{"formula": "Y6FeTe2", "sg": "P-62m, #189", "xc": "r2SCAN + spin-orbit coupling", "m_L(Fe) with spins along the c direction [Bohr magnetons]": 0.049}
{"formula": "Ba5Sb2O2", "sg": "P4/mmm, #123", "xc": "HSE06 + spin-orbit coupling", "intrinsic σ/τ along the a axis at 300 K [×10¹⁸ per Ω m s]": 1.4e-06, "undoped conductivity σ along lattice vector c divided by scattering time τ at 300 K [×10¹⁸ per Ω m s]": 1.7e-06}
{"formula": "Ge2IrTe2Se2", "sg": "C2/m, #12", "xc": "r2SCAN+rVV10", "Ir-site V_zz [×10²¹ V/m²]": 8.88, "iridium electric field gradient (EFG) asymmetry parameter": 0.30}
{"formula": "Sr5PtAu", "sg": "P2_1/m, #11", "case": "Au-197 Moessbauer spectrometry", "xc": "DFT-r2SCAN", "ΔE_Q(Au) [mm/s]": -1.08, "Au-site V_zz [×10²¹ V/m²]": -10.2, "gold electric field gradient (EFG) asymmetry parameter": 0.00}